Calculated properties

Task: estimate the DFT-PBE result for Ti3GeO8 in Immm.
Answer: density ρ 4.551 g/cm^3, mean nearest-neighbor separation 1.938 Å, length of lattice vector a 5.923 Å, b-axis lattice constant 6.508 Å, c-axis length 6.517 Å and average distance between Ge and its 6 nearest neighbours 1.931 Å

Q: What does DFT-PBEsol give for In6Al2P6SbAs in Cm, #8?
A: The density ρ is 4.626 g/cm^3, the mean nearest-neighbor separation is 2.461 Å, the length of lattice vector a is 11.71 Å, the b-axis lattice constant is 8.288 Å, the c-axis length is 8.324 Å and the angle between the a and c axes of the conventional cell is 90.17 °.

Task: estimate the DFT-PBE result for CaSiGe in P3m1.
Answer: density ρ 3.429 g/cm^3, mean nearest-neighbor separation 2.669 Å, average distance between Ge and its 3 nearest neighbours 2.490 Å and average distance between Si and its 3 nearest neighbours 2.490 Å

Q: What does DFT-r2SCAN give for Zn2CdHg3Te6 in Cm?
A: The density ρ is 6.751 g/cm^3, the mean nearest-neighbor separation is 2.731 Å, the length of lattice vector a is 7.829 Å, the b-axis lattice constant is 13.56 Å, the c-axis length is 7.460 Å and the angle between the a and c axes of the conventional cell is 90.02 °.

Task: estimate the DFT-PBEsol result for La4Hf3TiO14 in R-3m.
Answer: density ρ 7.584 g/cm^3, mean nearest-neighbor separation 2.107 Å, length of lattice vector a 7.498 Å, c-axis length 18.39 Å, average distance between Hf and its 6 nearest neighbours 2.076 Å and average distance between Ti and its 6 nearest neighbours 1.988 Å

Task: estimate the DFT-PBE result for Si4GeC3 in Pm.
Answer: density ρ 3.452 g/cm^3, mean nearest-neighbor separation 1.855 Å, length of lattice vector a 5.832 Å, b-axis lattice constant 3.234 Å, c-axis length 5.970 Å and angle between the a and c axes of the conventional cell 109.2 °

Task: estimate the DFT-PBEsol result for Mg3CdO4 in P3m1, #156.
Answer: density ρ 4.002 g/cm^3, mean nearest-neighbor separation 1.995 Å, length of lattice vector a 3.336 Å, c-axis length 10.73 Å, average distance between Cd and its 4 nearest neighbours 2.165 Å and average distance between Mg and its 4 nearest neighbours 1.995 Å

Q: What does DFT-PBEsol give for ZrGeO4 in Pmn21?
A: The density ρ is 3.494 g/cm^3, the mean nearest-neighbor separation is 1.833 Å, the length of lattice vector a is 3.848 Å and the average distance between Zr and its 5 nearest neighbours is 2.019 Å.

Task: estimate the DFT-PBEsol result for BaPbTi2O6 in I4mm, #107.
Answer: density ρ 7.065 g/cm^3, mean nearest-neighbor separation 2.037 Å, length of lattice vector a 5.544 Å, c-axis length 8.202 Å, average distance between Ba and its 12 nearest neighbours 2.820 Å and average distance between Pb and its 12 nearest neighbours 2.833 Å

Task: estimate the DFT-PBEsol result for Ni2CdO4 in I41/a.
Answer: density ρ 6.473 g/cm^3, mean nearest-neighbor separation 1.907 Å, length of lattice vector a 6.056 Å, c-axis length 8.220 Å and average distance between Cd and its 4 nearest neighbours 2.133 Å

Task: estimate the DFT-PBE result for Cs7RbPb2Cl12 in R32.
Answer: density ρ 3.534 g/cm^3, mean nearest-neighbor separation 3.146 Å, length of lattice vector a 13.50 Å, c-axis length 16.57 Å, average distance between Cs and its 6 nearest neighbours 3.609 Å and average distance between Rb and its 6 nearest neighbours 3.339 Å

Q: What does DFT-r2SCAN give for CsRb3Li2In2Cl12 in R3m, #160?
A: The density ρ is 3.248 g/cm^3, the mean nearest-neighbor separation is 2.739 Å, the length of lattice vector a is 7.213 Å, the c-axis length is 36.02 Å, the average distance between Cs and its 12 nearest neighbours is 3.659 Å and the average distance between Rb and its 12 nearest neighbours is 3.634 Å.